Simulation summary

Formula; Symmetry; System; Functional; Result
monoclinic gallium sesquioxide; -; Mg_Ga-Mg_Ga associate, charge 0, spin 1, on the Ga site with 4 O at a mean 1.84 Å and the Ga site with 6 O at a mean 2.00 Å, about C1 symmetry; r²SCAN on HSE06 geometries; "total net spin on gallium atoms -0.04 electrons; total net spin on magnesium atoms -0.01 electrons; total net spin on oxygen atoms 2.05 electrons"
gallium mononitride; -; Sc_Ga-Li_Ga associate, charge -1, spin 1/2, about C1 symmetry; DD-PBE0 on HSE06 geometries; "total net spin on gallium atoms -0.01 electrons; total net spin on lithium atoms 0.02 electrons; total net spin on nitrogen atoms 0.99 electrons; total net spin on scandium atoms 0.00 electrons"
monoclinic indium gallium zinc oxide; No. 10; Ir_Ga, Ga and Zn ordered in rows, charge 0, spin 1, about Cs symmetry; DD-PBE0 on HSE06 geometries; "total net spin on gallium atoms 0.02 electrons; total net spin on indium atoms 0.00 electrons; total net spin on iridium atoms 1.44 electrons; total net spin on oxygen atoms 0.49 electrons; total net spin on zinc atoms 0.04 electrons"